Calculated properties

NiCoSi2(100) surface in P21, #4, 8.8 Å thick film | DFT-r2SCAN | vacuum work function: 5.1 eV
Al2AgMn(110) surface in P4/mmm, #123, 3.9 Å thick film | r²SCAN+SOC | vacuum work function: 4.3 eV
ZnMgSr, (001) thin film, ~8 Å thick, indexed on the ordered crystal's axes, outermost Sr replaced by Eu | LDA+U+SOC | vacuum work function: 2.6 eV
PdPt2LaSi2(10-10) surface in P-3m1, #164, 10.9 Å thick film | DFT-r2SCAN | vacuum work function: 4.5 eV